Simulation summary

According to r2SCAN meta-GGA, CsK3Ag2Bi2 (Pm) (remark: doubtful: it includes the strain energy of another functional's geometry) has a ΔE_mix vs. Cmcm K2AgBi and Cmcm Cs2AgBi of 12.66 meV atom⁻¹.